DFT results

formula & symmetry & functional & calculated lowest direct bandgap [eV] & calculated band gap in the presence of spin-orbit coupling [eV] \\
\hline
orthorhombic Ca2ZnAs2 & Cmc21 & HSE06 & 1.67 & 1.44 \\